Calculated properties

Co0.5Fe0.5B [Pnma], random alloy
functional: DFT-r2SCAN
E_form: -0.23 eV per atom